DFT results

Compound	Case	Theory	Remark	Result
H-Si(100) surface (2×1, 1 H on each dimer atom)	etch step (*O)2(*SiH)SiF + HF(g) → (*O)(*SiH)SiF2 + *OH (HF breaking the Si-O back bond; O inserted in two of its back bonds), 1.18 nm² surface cell	HSE06-D3(BJ)//r2SCAN+rVV10 with a CCSD(T) cluster correction	not checked against measurements	adsorption energy before reaction (negative if bound) -0.32 eV; reaction energy (from the separated reactants to the product) -0.41 eV
gas-phase dissociative electron attachment e⁻ + nBuOH → nBu⁻ + OH	parent molecule: 1-butanol	B2GP-PLYP-D3(BJ)//ωB97X-D3(BJ)	not checked against measurements	thermochemical threshold energy at 0 K 3.99 eV